Calculated properties

Au on Si's site next to Ga on Si's site in diamond cubic Si (Fd-3m) (charge -1, spin 1/2, about Cs symmetry, nucleus: Si with 3 Si at 2.34 to 2.37 Å and 1 Ga at 2.39 Å, 4.49 Å from the atom with the most spin, mean of 2 alike) was studied in DD-PBE0 on HSE06 geometries (remark: the isotropic part lacks core polarization), where its Si-29 contact hyperfine constant equals -11.2 MHz and its silicon-29 dipolar hyperfine coupling constant (A∥ − A_iso)/2 equals -2.93 MHz.
Fe on Si's site in 3C-SiC (F-43m) (3C polytype, charge 0, spin 2, about C3v symmetry, nucleus: Si with 4 C at 1.88 to 1.90 Å, 3.09 Å from the atom with the most spin, mean of 3 alike) was studied in r²SCAN on HSE06 geometries (remark: may be spin-contaminated; the isotropic part lacks core polarization), where its Si-29 contact hyperfine constant equals -8.78 MHz and its silicon-29 dipolar hyperfine coupling constant (A∥ − A_iso)/2 equals -0.76 MHz.